Calculated properties

crystal; space group; case; method; result
Fe3CoNi8; No. 47; -; DFT-PBEsol; "cell length a 3.474 angstrom; b 3.513 angstrom; c-axis length 10.41 angstrom; ρ 9.093 g/cm³; average nearest-neighbor distance ⟨dNN⟩ 2.452 angstrom; shortest Co–X distance (X in the first shell) 2.441 angstrom"
Cd5ZnSe6; No. 146; -; DFT-PBE; E_f -0.64 eV/atom
Mg4Zn3O7; No. 44; ε_biax = +1% in the (010) plane; rigid-ion Morse (force field); V/N 9.4 A^3/atom
Ta2Nb3TiC6; No. 6; -3.6% [010] uniaxial strain; DFT (LDA); average DOS within approximately ±0.4 eV of the Fermi level 0.340 states/eV per atom